Calculations on NiCu3 [Cmmm] with r²SCAN yield a ρ(300 K) of 2.9 uOhm cm. Experiment gives Cu0.75Ni0.25 (alloy, Fm-3m) a resistivity of 30.6 μΩ cm (polycrystal, 293 K, annealed, nominal composition).